At the PBEsol ΔSCF on r²SCAN geometries level, a complex of a silicon-on-carbon antisite defect and a chlorine atom occupying a carbon lattice site in 4H-silicon carbide (4H polytype, charge +3, on the C site with 4 Si at 1.89 Å, atom: Si with 4 Si at 2.12 to 2.17 Å, part of the defect) (remark: such values missed their lab check; the frozen core may make Si's shifts 10 to 20% too large) shows a ΔE<sub>B</sub>(Si 2p) relative to the perfect-crystal Si site average of -1.53 eV. At the PBEsol on HSE06 geometries level, Sn on Hf's site next to interstitial Li in monoclinic HfO2 (space group P21/c) (charge 0, spin 1/2, about C1 symmetry, nucleus: O with 3 Hf at 2.11 to 2.24 Å and 1 Sn at 2.20 Å, 2.2 Å from the atom with the most spin) (remark: this charge is never the stable one) shows a Fermi contact hyperfine coupling a<sub>iso</sub> of ¹⁷O of -60.2 MHz, a ¹⁷O dipolar hyperfine coupling T (A∥ = a<sub>iso</sub> + 2T) of -7.19 MHz, a ¹⁷O quadrupolar coupling constant C<sub>Q</sub> of -1.86 MHz and a Voronoi atomic spin population ρ of 0.060 electrons. According to RPBE//r²SCAN+rVV10, the etch step (*Si)2(*SiI)SiI + H2O(g) → (*Si)2(*SiI)Si(OH) + HI(g) (H2O replacing I) on Si(100)-(2×1), with one I on each dimer atom (1.18 nm² cell) (remark: not checked against measurements; includes the strain of a crowded layer) has an adsorption energy E<sub>ads</sub> before reaction (negative = exothermic) of 0.05 eV, a ΔE (separated reactants → separated products) of -0.40 eV, an E(adsorbed products) − E(separated reactants) of -0.36 eV and a desorption energy of the gas-phase product of -0.04 eV. At the DFT-LDA level, Sr and Sn co-doped wurtzite AlN (12.5% and 12.5% of cation sites, respectively) (zero stress, single Al<sub>36</sub>Sr<sub>6</sub>Sn<sub>6</sub>N<sub>48</sub> SQS, homogeneous polarization switching via the nonpolar h-BN-like phase) (remark: not checked against measurements) shows an energy barrier for polarization reversal of 238.0 meV per formula unit, an energy of the switched state relative to the initial state, with the dopant sites unchanged of -14.9 meV per formula unit and a spontaneous polarisation along c, taken as half the switched charge of 123.5 μC/cm². According to RPBE//rev-vdW-DF2, PH<sub>3</sub>* → PH<sub>2</sub>* + H* on the Al-terminated Ni<sub>2</sub>Al<sub>3</sub>(10-11) surface has a forward barrier E<sub>a</sub>,fwd, referenced to the adsorbed reactant of 0.36 eV and an E<sub>TS</sub> − E(gas-phase reactant) of 0.00 eV. At the harmonic transition-state theory on RPBE//rev-vdW-DF2 level, breakdown of HCOOH* into HCO* and OH* on an Mo(321) surface carrying a preadsorbed Br layer of 6.3 atoms per nm² (A = 1.11 nm²) (remark: any barrier to entering the layer is left out) shows a log10 of the reactive uptake coefficient at 300 °C, excluding site blocking by the layer of -12.0. According to HSE06 ΔSCF on r²SCAN+rVV10 geometries, a Ti atom (in C4H13N2OTi; bonded to O and 2 N, and to O of the surface) of the adsorbed product of the step O-Ti(NMe2)3* + OH → O-Ti(NMe2)2(OH)* + NMe2 (earlier: Ti(NMe2)4 binds at O-H and loses NMe2 as HNMe2) on hydroxylated (001) surface of anatase TiO<sub>2</sub> with 4.7 terminal OH groups per nm² (surface concentration Γ = 0.78 nm⁻²) (remark: its lab check passed, but had no case like this; the real surface's full reconstruction is left out; the product may have lower forms; less sure for a transition metal in a compound) has a ΔBE(Ti 2p3/2) vs. the substrate peak of -2.38 eV. According to r²SCAN+rVV10, In6 adsorbed on single-layer 1T-PtSe<sub>2</sub> (energetically preferred 3D or upright adsorption geometry) has a shortest In-In internuclear distance in the cluster of 2.94 angstrom, a minimum distance to surface Se atoms of 2.80 angstrom, a net atomic charge summed over the cluster, Bader method of 1.41 e, a μ<sub>spin</sub>(cluster), Hirshfeld of 0.0 μ_B and an adhesion energy of the cluster to the support, without cluster relaxation energy (positive = attractive) of 3.42 eV.